Within r²SCAN, monoclinic Cu₂CdSiTe₂S₂ in #5 is found to have a hole effective mass mh* at 22° from the (001) normal of 0.26 m₀, a b-axis hole effective mass of 0.62 m₀ and a hole mass mh at 3 degrees from [101̄] of 2.5 m₀.
Within r²SCAN, tetragonal CuPd₂F₆ (copper palladium fluoride) in #136 is found to have a hole effective mass in the ab plane of 2.5 m₀.